Calculated properties

We ran a mean-field microkinetic model on optB88-vdW//rev-vdW-DF2 (worse than guessing on published processes) on thermal ALD of Ir on Ir(111) from Ir(CH2CHCH2)3, then HCOOH (doses: 10 Pa for 2 s then 100 Pa for 10 s, with 5 s purges) (remark: this model missed its lab check; the precursor already loosens a ligand as it lands; the model has no sink for the precursor's carbon, so any that stays limits growth; no growth of Ir, with solid C favoured; that may be false, as this functional puts deposition too far uphill; not yet steady) and found that its net Ir growth per cycle (100 °C) is 0.017 atoms/nm².